Simulation summary

Q: What does DFT-r2SCAN give for MgHfNiIr [F-43m]?
A: The interband contribution to ε$_{2}$ at 3 eV is 9.1 and the interband contribution to ε$_{2}$ at 5 eV is 13.